crystal & space group & method & remark & result \\
\hline
MgHfO3 & R3c & PBEsol & - & calculated band gap 5.06 eV \\
In6GaAs7 & R3m & SevenNet-0 (machine-learned potential) & without LO-TO splitting & top zone-centre optical mode 210 cm⁻¹ \\